Computed values

## BeAl2O4 (Fd-3m)
r²SCAN results
ε<sub>∞</sub> (r2SCAN): 2.99

## cubic LaAlO<sub>3</sub> (No. 221)
r²SCAN results
ε<sub>∞</sub> (r2SCAN): 4.45
experiment: LaAlO3 (phase not stated): electronic permittivity 4